Simulation summary

We ran MACE-MPA-0 (machine-learned potential) on Al<sub>3</sub>CuPt<sub>4</sub> [Pmmm] and found that its elastic Debye temperature is 310.2 K.
When CuSiAsTe [R3m] is calculated with RPA@r²SCAN, the formation energy is 0.0 eV/atom.
When GaAlPt<sub>2</sub>NiTi [Pmm2] (2:2 superlattice) is calculated with r²SCAN, the density is 11.58 g/cm³, the mean distance to the nearest neighbour is 2.571 Å, the lattice constant a is 3.871 Å, the lattice constant b is 3.915 Å, the lattice constant c is 22.46 Å and the mean distance from Al to its 12 nearest neighbours is 2.697 Å.
When NbHfMgC [P2/m] (1:1 superlattice) is calculated with HSE06, the density of states within about 0.4 eV of the Fermi level is 0.443 states/eV per atom.
We ran r²SCAN on Ti$_{2}$Tc$_{2}$NiPdAl$_{2}$ [P$\bar{4}$m2] (m/n superlattice, m = 1, n = 1) and found that its formation energy is -0.7 eV/atom.
We ran optPBE-vdW on GaTiSc [P4/nmm] and found that its reflectance at 589 nm is 49.07 %, its refractive index at 589 nm is 2.757, its extinction coefficient at 589 nm is 2.746, its refractive index at 193 nm is 1.426 and its extinction coefficient at 193 nm is 2.514.
When GaAlSSe<sub>2</sub> [Imm2] (1:1 superlattice) is calculated with HSE06, the onset of strong absorption (10 per μm) is 4.371 eV, the reflectance at 589 nm is 15.28 %, the refractive index at 589 nm is 2.283, the extinction coefficient at 589 nm is 0.000, the refractive index at 193 nm is 2.639 and the extinction coefficient at 193 nm is 1.526.
When Ru<sub>3</sub>Co<sub>3</sub>Mo<sub>4</sub>Nb<sub>2</sub> [Pmm2] (1:1 superlattice) is calculated with r²SCAN, the density of states within about 0.4 eV of the Fermi level is 1.022 states/eV per atom.
We ran HSE06 on Sc<sub>3</sub>GeS<sub>2</sub> [Immm] and found that its formation energy is -1.7 eV/atom.
When Fe3CoPt2 [P2/m] is calculated with PBEsol, the mean distance from Pt to its 13 nearest neighbours is 2.692 Å.
When Cs2CeI5Br [Cm] is calculated with LAK (remark: doubtful: it includes the strain energy of another functional's geometry), the formation energy is -1.8 eV/atom.
When Al<sub>4</sub>NiPtAgCo [Pmmm] (1:1 superlattice) is calculated with HSE06 (remark: doubtful: it includes the strain energy of another functional's geometry), the formation energy is -0.6 eV/atom.
We ran PBEsol+DMFT on Co<sub>2</sub>IrNb [Ama2] and found that its largest lasting moment of a d shell in the paramagnet is 0.351 μB, its largest instantaneous moment of a d shell is 1.726 μB and its mass enhancement of the quasiparticles is 1.532.
We ran EAM (force field) on Ni<sub>4</sub>Co<sub>3</sub>Mo [I4/mmm] and found that its elastic constant C44 is 109.0 GPa, its Poisson's ratio (Hill average) is 0.361, its longitudinal speed of sound in a polycrystal is 4.987 km/s, its transverse speed of sound in a polycrystal is 2.326 km/s and its elastic Debye temperature is 345.7 K.
When AuSrAs [P6<sub>3</sub>/mmc] is calculated with PBEsol, the reflectance at 589 nm is 49.69 %, the refractive index at 589 nm is 3.812, the extinction coefficient at 589 nm is 2.675, the refractive index at 193 nm is 1.532 and the extinction coefficient at 193 nm is 1.594.
We ran v2-sregTM on InRu<sub>2</sub>Ta [Fm-3m] and found that its density of states within about 0.4 eV of the Fermi level is 0.263 states/eV per atom.
When delafossite silver aluminate [R-3m] is calculated with r²SCAN (remark: doubtful), the hole mass (harmonic mean over directions) is 1.172 m_e.
We ran PET-OMAD-S (machine-learned potential) on Ag<sub>2</sub>CaSrAsP [P-3m1] (2:2 superlattice) and found that its volume is 22 Å³/atom.
We ran r²SCAN on GaZr<sub>3</sub>N [Cmcm] and found that its density of states within about 0.4 eV of the Fermi level is 0.542 states/eV per atom.
When AmOBr [P4/nmm] is calculated with r²SCAN, the largest spin moment on one atom is 6.019 μB.
When Fr2ZnCdAs2 [P-6m2] (1 + 1 superlattice) is calculated with r²SCAN-L, the volume is 34 Å³/atom.
We ran r²SCAN on ZrHfTeSe [Pm] (2:2 superlattice) and found that its computed band gap is 0.0 eV.
When Ni<sub>8</sub>WV [Pmmm] (1:1 superlattice) is calculated with MACE-MPA-0 (machine-learned potential), the formation energy is -0.1 eV/atom.
We ran TASK on Zn<sub>2</sub>Mg<sub>2</sub>SSe<sub>3</sub> [P-42<sub>1</sub>m] (2:2 superlattice) and found that its computed band gap is 3.7 eV.
We ran HSE06 on ordered Cr<sub>2</sub>As<sub>0.5</sub>P<sub>0.5</sub> [P4/mmm] (1:1 superlattice) (remark: not the ground state) and found that its net magnetic moment is 2.2 μB/atom.
We ran optPBE-vdW on Ir<sub>4</sub>CoFeMo<sub>2</sub> [Pmmm] (1:1 superlattice) and found that its formation energy is -0.2 eV/atom.
When Au<sub>3</sub>Pd<sub>3</sub>Mg<sub>2</sub> [Pmm2] (1:1 superlattice) is calculated with r²SCAN, the computed band gap is 0.0 eV.
We ran HSE06 on NiCoPtIr<sub>3</sub> [Pc] (2:2 superlattice) (remark: doubtful: the cells may be in different spin or electronic states, so their differences needn't come from the stated change) and found that its spin polarisation near the Fermi level is -0.31 % and its largest spin moment on one atom is 2.297 μB.
We ran HISS on Ti2HfTaC2N2 [C2/m] (2 + 2 superlattice) and found that its density of states within about 0.4 eV of the Fermi level is 0.260 states/eV per atom.
We ran r²SCAN on Ti<sub>3</sub>Zr<sub>3</sub>Sc<sub>2</sub>P<sub>4</sub> [Pmm2] (1:1 superlattice) and found that its formation energy is -1.1 eV/atom.
When WVLa<sub>2</sub>N<sub>4</sub> [Pmmm] (3:3 superlattice) is calculated with r²SCAN, the density is 8.407 g/cm³, the mean distance to the nearest neighbour is 2.140 Å, the lattice constant a is 3.531 Å, the lattice constant b is 5.643 Å, the lattice constant c is 16.91 Å and the mean distance from W to its 4 nearest neighbours is 2.009 Å.
We ran PBEsol on CaMgSn2O6 [C2/m] (2 + 2 superlattice) and found that its formation energy is -2.2 eV/atom.